Computed values

Cu₃₂Cd₁₅ZnO₆₄ (I-4, #82); r2SCAN+U; ΔH_f -0.85 eV per atom
LaPd₂Sb₂(100) surface (P4/nmm, #129); r²SCAN; E_vac − E_F 4.15 eV
VWSe₂S₂ (P-6m2, #187); r²SCAN; shear modulus G 25 GPa; E 60 GPa
InAsTe3 (R3m); r2SCAN+rVV10; ΔH_f -0.17 eV per atom
HfNi3 (Pmmn); r2SCAN+rVV10; magnetization M 0.00 μB/atom
BaMn(CO₃)F₂ (P6₃/m, #176); r2SCAN+U; compression modulus 67 GPa
Sc₂Ti₂O₇ (C2/m, #12), Ca-on-Sc substitution; the study of a defect (r2SCAN, against HSE06's band edges, with one trapped carrier's self-interaction removed); defect formation energy at mid-gap under the most favorable growth conditions 0.71 eV; formation energy of the defect on its preferred site (Fermi level at midgap, most favourable chemical potentials) 0.71 eV
HgZn₂Te₃(010) surface (Cc, #9); r2SCAN+rVV10; surface energy σ 0.35 J m-2